Calculated properties

When a (100)-oriented surface of Al3 Ir1 La1 (I4mm, tetragonal) (t_film = 8.6 Å) is calculated with r²SCAN (remark: doubtful), the mean density of states in a window of roughly ±0.2 eV centred on E_F is 0.590 states/eV per atom.
When Fr2PoCl4Br2 (I4/mmm) is calculated with HSE, the computed widest band gap in the vicinity of the Fermi level is 3.719 eV and the computed HOMO-LUMO energy gap ΔE_HL is 3.719 eV.
When ordered Zr0.25Ti1.75C (Pm, monoclinic) is calculated with GGA-PBEsol, the mean density of states in a window of roughly ±0.4 eV centred on E_F is 0.623 states/eV per atom.
When I2 Mg1 S2 Sr2 (I4/mmm, tetragonal) is calculated with MS2, the atomic volume is 29 Å3/atom.
When a 2D form of ordered In0.5Ga0.5Cl3 is calculated with HSEsol, the ionisation energy is 8.9 eV.
When Ca2 Pd1 Pt1 (P4/mmm, tetragonal) is calculated with r²SCAN+rVV10, the mean density of states in a window of roughly ±0.4 eV centred on E_F is 0.282 states/eV per atom.
We ran r²SCAN on Co3 Rh2 Ru3 (Pmm2, orthorhombic) and found that its formation enthalpy is 0.1 eV/atom.
When a (101)-oriented surface of Ag1 Al4 (I4/mmm, tetragonal) (t_film = 11.4 Å) is calculated with LDA (remark: doubtful), the mean density of states in a window of roughly ±0.2 eV centred on E_F is 0.450 states/eV per atom.
We ran HISS on the (11-20) surface of CdZn3Se3Te (P3m1) (6.2 Å film) and found that its computed direct gap E_g,dir is 3.081 eV.
We ran r²SCAN on P substituting for N in Sc4SnBiN2 (P-6m2) (1 in 8) and found that its cell parameter a is 3.390 Å, its cell length c is 14.41 Å, its average distance from the impurity site to the 6 nearest atoms is 2.456 Å and its relative variation of the volume per atom is 3.417 %.
When a thin (001)-oriented layer of Ni1 Pd2 (t_film ≈ 12 Å, surface ∥ parent {110}_cubic, outermost Pd → Cu) is calculated with LDA, the mean density of states in a window of roughly ±0.2 eV centred on E_F is 1.512 states/eV per atom, the spin polarization P close to the Fermi level is -65.03 % and the maximum local spin moment is 0.794 Bohr magnetons.
When Bi_In in roquesite (CuInS2) (site fraction 1/8) is calculated with GGA-PBEsol, the ΔE_sub is 1.4 eV.
When hcp Al (P63/mmc) is calculated with r²SCAN, the mean density of states in a window of roughly ±0.2 eV centred on E_F is 0.385 states/eV per atom and the average Fermi velocity is 15.34 10⁵ m/s.
We ran OFR2 on Au2 Mg1 Sn1 (P4/mmm, tetragonal) and found that its mean density of states in a window of roughly ±0.4 eV centred on E_F is 0.321 states/eV per atom.
When Li_Fe in B1 Fe2 (I4/mcm, tetragonal) (site fraction 1/16) is calculated with r²SCAN, the mean density of states in a window of roughly ±0.4 eV centred on E_F is 0.454 states/eV per atom, the spin polarization P close to the Fermi level is -33.87 %, the total spin magnetic moment of the cell is 32.86 Bohr magnetons and the maximum local spin moment is 2.400 Bohr magnetons.
We ran LDA on Bi substituting for Si (site 1 of 2) in kyanite (Al2SiO5) (P-1) (1 in 4) and found that its total spin magnetic moment of the cell is 0.998 Bohr magnetons and its maximum local spin moment is 0.169 Bohr magnetons.